Computed values

r2SCAN+rVV10 gives HfIrCu in Cmcm (-2.25% biaxial strain in the (010) plane) a computed band-gap energy of 0.00 eV.
r2SCAN meta-GGA gives Co4Si4TaZr in Cmmm, orthorhombic (under biaxial strain of +1.6% in the (001) plane) a volume per atom of 13.1 Å3/atom.
DFT (PBEsol) gives CaTi2Au3 in P4/mmm an E_f of -0.47 eV/atom.
SevenNet-0+D3(BJ) (machine-learned potential) predicts that BrCl7Mo2O2 in P1, triclinic has a Hill-averaged shear modulus G_H of 14.81 GPa, an E_VRH of 38.78 GPa, a largest normal-mode wavenumber at the simulation cell's Brillouin-zone center of 775.6 cm-1 and a ν_VRH of 0.310.
DFT (PBEsol) predicts that InSc8 in I4/mmm, tetragonal has an E_f of -0.10 eV/atom.
vdW-DF-C09 gives Ga2InNSb2 in Cm a computed band-gap energy of 0.00 eV.
r2SCAN+D3(BJ) predicts that CdCu2O8V2Zn in C2/m, monoclinic has a volume per atom of 11.5 Å3/atom.
r2SCAN meta-GGA gives CoRhSi4 in P4/mmm, tetragonal a volumetric mass density of 5.567 g cm⁻³, a mean nearest-neighbour (NN) spacing of 2.322 angstrom, a Co–neighbour distance averaged over the 8 closest atoms of 2.295 angstrom and a Rh–neighbour distance averaged over the 8 closest atoms of 2.452 angstrom.
PBEsol+DMFT predicts that Br3CsPd in C2/m, monoclinic (under biaxial strain of +1.5% in the (100) plane) has a largest paramagnetic-state d-shell local moment at long times of 0.000 μB and an instantaneous d-shell moment (maximum over sites) of 0.800 μB.
r2SCAN meta-GGA predicts that Au4HfSc in P4/mmm, tetragonal has a c-axis resistivity–mean free path product of 144.0 10⁻¹⁶ Ω m².
HISS predicts that KNbO3 in Amm2 (+2.25% shear strain between [001] and [100]) has a computed band-gap energy of 4.21 eV.
MACE-MPA-0 (machine-learned potential) predicts that TaNi4Cu in F-43m has an E_f of -0.21 eV/atom.